With LAK ΔSCF on r2SCAN geometries, we obtain for a Ga atom (with a share of the trapped electrons; neighbours O at 1.90, 1.96 and 1.97 Å; nearest metal Ga at 2.73 Å; 1.25 Å from the defect) at an O vacancy (charge 0; the missing O was bonded to 4 Ga; nearest metals Ga at 1.2 Å, Ga at 1.7 Å, Ga at 2.2 Å, Ga at 2.5 Å and Ga at 3.5 Å) in Ga2O3 with an amorphous structure (remark: not checked against measurements; a learned potential made the glass) a core-level Ga 2p binding-energy shift (relative to its element's mean in the defect-free film) of -0.55 eV.
With HSE06 ΔSCF on r2SCAN geometries, we obtain for a Ga atom (neighbours O at 1.80, 1.82, 1.84 and 1.85 Å; nearest metal In at 3.03 Å) in In-Ga-Zn oxide (amorphous, 3:1:1 metal atomic ratio) (pristine, quenched model 5) (remark: not checked against measurements; a learned potential made the glass) a core-level Ga 2p binding-energy shift (relative to its element's mean in the defect-free film) of -0.04 eV.
With HSE06 ΔSCF on r2SCAN geometries, we obtain for Cd(Ga)–Ga(i) in wurtzite GaN (charge 0, atom: Ga with 3 N at 1.93 to 2.07 Å, 5 Ga at 2.27 to 2.59 Å and 1 Cd at 2.71 Å, part of the defect) (remark: such values missed their lab check, which had only other elements) a core-level Ga 2p binding-energy shift (relative to the perfect crystal) of 0.09 eV.
Calculations on a Ga atom (neighbours O at 1.84, 1.86 and 1.95 Å; H at 1.56 Å; nearest metal Zn at 2.81 Å; 1.56 Å from the defect) at an O vacancy holding two H (charge 0; as two H on metals; the missing O was bonded to 1 In, 1 Ga and 1 Zn; nearest metals Ga at 1.7 Å, Zn at 2.1 Å, In at 2.3 Å, Ga at 3.3 Å and Ga at 3.7 Å) in In-Ga-Zn oxide (amorphous, 1:4:1 metal atomic ratio) with LAK ΔSCF on r2SCAN geometries (remark: not checked against measurements; a learned potential made the glass) yield a core-level Ga 2p binding-energy shift (relative to its element's mean in the defect-free film) of 0.14 eV.